Computed values

Cs9Au2 intermetallic in R-3; r2SCAN; maximum local moment m_max: 0.04 μ_B; μ_0M: 0.00 T; unsigned degree of spin polarisation at E_F: 0.0 %